First-principles data

trigonal As1 Hg1 Sb1(11-20) surface (space group #156), slab thickness = 15.8 Å
functional: r²SCAN
mean nearest-neighbour (NN) spacing: 2.786 Å
slab thickness d between the centres of the outermost atoms: 14.44 Å
shortest nearest-neighbor distance: 2.592 Å

orthorhombic ordered In0.25Ga0.25Al0.5P (space group #38), neutral missing aluminum atom (VAl), periodic cell with 32 atoms
functional: DFT-LDA
remark: doubtful: the moment doesn't fit the electron count, so bands are partly filled on this k-mesh
total spin moment per cell: 0.819 Bohr magnetons
maximum local spin moment: 0.283 Bohr magnetons

Ba6NiAu (space group P-31c)
functional: GGA-PBEsol
average volume per atom: 46.9 Å³/atom

CrNi2 (space group I4/mmm), (001) surface, 10.7 Å film
functional: HISS
remark: doubtful: it includes the strain energy of another functional's geometry
surface energy: 2.10 J m-2

rhombohedral Rh1 S2 Te1(11-20) surface (space group #166), slab thickness = 7.1 Å
functional: r²SCAN
work function: 5.11 eV

RbNa2AsCl6 (space group R-3)
functional: r²SCAN
remark: doubtful
CBM effective mass: 1.57 mₑ

cubic Rh1 Zn7 (space group #225), neutral rhodium-on-zinc antisite (RhZn) (next to 12 Zn), Rh-rich case, periodic cell with 32 atoms
functional: r2SCAN+D3(BJ)-ATM
formation enthalpy: -1.47 eV

NaLiPo2Se2S2 (space group F222)
functional: TM
computed band gap: 0.00 eV

perovskite KTaO3, molybdenum-for-tantalum substitution (MoTa), 1/8 substitution
functional: r2SCAN+D3(BJ)
remark: doubtful: it includes the strain energy of another functional's geometry
energy of substitution: 4.10 eV

tetragonal Ba5 Ga1 Zn4(110) surface (space group #123), slab thickness = 11.3 Å
functional: HSE12s
work function: 2.47 eV

orthorhombic Ge1 O8 Ti1 Zr2 (space group #44), neutral missing zirconium atom (VZr) (site 1 of 2), periodic cell with 36 atoms
functional: r²SCAN
computed max. energy gap near EF: 1.646 eV
computed occupied-unoccupied gap: 0.249 eV

LiCe2O3H (space group Immm), (100) surface, 5.2 Å film
functional: GGA-PBEsol
magnetic moment per atom: 0.25 Bohr magnetons per atom

orthorhombic As1 F2 N1 (space group #36)
functional: DD-RSH-CAM
computed band gap: 7.72 eV

Zr4Se7S (space group R3m)
functional: r²SCAN
formation energy: -1.60 eV/atom

monoclinic I1 Na1 O4(001) surface (space group #15), slab thickness = 5.9 Å
functional: revTPSS
electron affinity: 5.47 eV

monoclinic ordered CdSe0.375Te0.625 (space group #8), neutral missing cadmium atom (VCd) (site 4 of 5), periodic cell with 32 atoms
functional: GGA-PBEsol
remark: doubtful: the moment doesn't fit the electron count, so bands are partly filled on this k-mesh
total spin moment per cell: 0.641 Bohr magnetons
maximum local spin moment: 0.122 Bohr magnetons

tetragonal Al3 N4 Ti1 (space group #139)
functional: PET-OMAD-S (machine-learned potential)
average volume per atom: 8.6 Å³/atom

tetragonal Al3 Ti2(110) surface (space group #83), slab thickness = 13.3 Å
functional: GGA-PBEsol
surface energy: 2.38 J m-2

rhombohedral Bi1 P3 Rh4 S4 (space group #146)
functional: PBE0
photon energy at which the absorption coefficient reaches 10 μm⁻¹: 2.666 eV
reflectance at 589 nm: 38.50 %
refractive index at 589 nm: 4.270
k at 589 nm: 0.000
refractive index at 193 nm: 2.154
k at 193 nm: 2.406

Hf3MoRu2 (space group P4/mmm), (110) surface, 9.1 Å film
functional: r²SCAN
mean nearest-neighbour (NN) spacing: 2.735 Å
slab thickness d between the centres of the outermost atoms: 6.922 Å
shortest nearest-neighbor distance: 2.664 Å

LiNbO3-type MgTiO3 (space group R3c), Sb substituting for Ti, 1 in 8
functional: r²SCAN
total spin moment per cell: 0.926 Bohr magnetons
maximum local spin moment: 0.164 Bohr magnetons

YCuO3 (space group Pbcm), (010) surface, 6.1 Å film
functional: GGA-PBEsol
surface energy: 1.12 J m-2

hexagonal B1 Mg2 N3 Zn1 (space group #194)
functional: DFT-LDA
remark: doubtful: it includes the strain energy of another functional's geometry
formation energy: -0.91 eV/atom

tetragonal Au1 Ga2 Sc3 (space group #123)
functional: GGA-PBEsol
bulk modulus B0: 94 GPa